Computed values

With HSE12+SOC, we obtain for TiGe (P4/mmm) a V/N of 15 Å^3/atom.